Computed values

amorphous HfO2 with 6.7 OH/nm², H2O adsorbed on a full inhibitor layer of 3-hexyne (bound by hexyne + H* → C6H11*; 2.5 per nm²), 1.19 nm² cell by r2SCAN+rVV10 (remark: one patch of a glass that a learned potential made) → nearest-neighbour distance from the molecule's O to surface Hf 2.33 Å, nearest-neighbour distance from the molecule's H to surface O 1.77 Å, total Bader charge of the adsorbed molecule 0.00 e